compound; space group; system; method; remark; valence band maximum below the vacuum level [eV]
Th3N4; R-3m; (0001) face, terminated by N over Th, from the bulk band edges; r2SCAN meta-GGA; -; 4.42
LiH2AsO4; Pna2_1; (100) face, terminated by H (out of LiH2) over O, O, As, 2 O, LiH2, LiH (out of LiH2) and O, from the bulk band edges; r2SCAN meta-GGA; -; 7.91
Bi2P4O13; C2/c; (001) face, terminated by BiO over 2 O, from the bulk band edges; HSE06 hybrid DFT; -; 7.72
CsPb(CO3)F; P-6m2; (10-10) surface, ending in PbF over O, from the bulk band edges; HSE06 hybrid DFT; -; 6.57
TlAgSe; Pnma; (001) surface, ending in Tl over Se, from the bulk band edges; r2SCAN meta-GGA; -; 4.23
CuZn2AlS4; I-42m; (001) face, terminated by a half-occupied layer of Zn over 2 S, from the bulk band edges; r2SCAN meta-GGA; -; 5.15
Cs3AsSe4; Pnma; (001) surface, ending in Se over 2 Cs, from the bulk band edges; HSE06 hybrid DFT; -; 4.64
GdScS3; Pnma; (001) face, terminated by 2 S over S, from the bulk band edges; r2SCAN meta-GGA; -; 5.95
Bi3AsS6; P21/m; (10-1) surface, ending in S over Bi, from the bulk band edges; HSE06 hybrid DFT; -; 5.90
Ag2CO3; P21/m; (100) surface, ending in 2 O over 2 Ag, from the bulk band edges; HSE06 hybrid DFT; -; 6.18
Sr6SnO8; Fm-3m; (100) face, terminated by O over Sr4O2, from the bulk band edges; r2SCAN meta-GGA; -; 4.11
BaB4O7; Pnma; (001) surface, ending in BaB2O3 (out of BaB4O3) over 2 B (out of BaB4O3), 4 O, 4 O, BaB4O3 and BaB4O3, from the bulk band edges; HSE06 hybrid DFT; -; 6.41
SrBiO2Br; Cmcm; (130) surface, ending in BiO2Br over Sr, from the bulk band edges; r2SCAN meta-GGA; -; 5.38
La2ZnTiO6; P2_1/c; (001) face, terminated by a half-occupied layer of La2O2 over 2 O, ZnTi, 2 O, La2O2 and 2 O, from the bulk band edges; r2SCAN meta-GGA; -; 4.02
Sr3ZnTa2O9; P-3m1; (10-11) face, terminated by a half-occupied layer of ZnO2 over SrO, from the bulk band edges; HSE06 hybrid DFT; -; 6.68
MgHg4Te5; I-4m2; (001) surface, ending in half a plane of Hg over Te, Hg, Te, Hg, Te and Mg, from the bulk band edges; HSE06 hybrid DFT; -; 5.19
MgGa2GeN4; I-42m; (101) face, terminated by a half-occupied layer of Mg over N, from the bulk band edges; HSE06 hybrid DFT; -; 6.04
Ti2Si2O7; C2/m; (001) face, terminated by O over Si, from the bulk band edges; HSE06 hybrid DFT; -; 10.60
ZnB3O4(OH)3; P2_1/c; (011) face, terminated by H (out of ZnH) over a half-occupied layer of H, O, Zn (out of ZnH) and BO2H, from the bulk band edges; r2SCAN meta-GGA; -; 7.02
La2TeS2; P-3m1; (01-11) face, terminated by S over La, from the bulk band edges; HSE06 hybrid DFT; -; 5.67
double perovskite Sr2CoNbO6; Fm-3m; (311) face, terminated by a half-occupied layer of Nb over SrO3, from the bulk band edges; HSE06 hybrid DFT; -; 6.60
PtP2O6F2; P-3; (10-13) face, terminated by F over a half-occupied layer of O, P (out of PtP2), a half-occupied layer of O, F, O, a half-occupied layer of O, PtP (out of PtP2), a half-occupied layer of O, F, O, O and 2 O, from the bulk band edges; HSE06 hybrid DFT; -; 8.87
M'-type YTaO4; -; (10-1) face, terminated by O over O and YTa, from the bulk band edges; r2SCAN meta-GGA; -; 7.30
rock-salt MgS; Fm-3m; (110) face, terminated by a half-occupied layer of MgS over MgS, from the bulk band edges; HSE06 hybrid DFT; -; 6.02
calciborite (CaB2O4); -; (100) face, terminated by CaO (out of CaO3) over B, 2 O (out of CaO3), B2O2 and CaO3, from the bulk band edges; r2SCAN meta-GGA; The electron affinity lies outside the usual range, so it may be wrong; 3.49
Cs2PtCl4; P4/mmm; (110) surface, ending in half a plane of Cs over Cl, from the bulk band edges; HSE06 hybrid DFT; -; 5.24
NiRhF6; R-3; (0001) face, terminated by Ni over 3 F, from the bulk band edges; r2SCAN meta-GGA; -; 8.55
BaSeF; C2/m; (10-1) surface, ending in Ba over Se, from the bulk band edges; r2SCAN+rVV10; -; 4.22
Ba2TiS4; Pnma; (010) face, terminated by S over Ba2TiS2, from the bulk band edges; HSE06 hybrid DFT; -; 6.26
Ta4Rh5Sb5; I-4; (110) face, terminated by Rh over TaSb, from the bulk band edges; HSE06 hybrid DFT; -; 4.93
Bi(HSeO3)(SeO3); Cmc21; (010) surface, ending in O over H, from the bulk band edges; r2SCAN+rVV10; -; 7.05
LiBa2Cu3O6; Fmmm; (111) face, terminated by a half-occupied layer of Cu over O, from the bulk band edges; r2SCAN meta-GGA; -; 4.24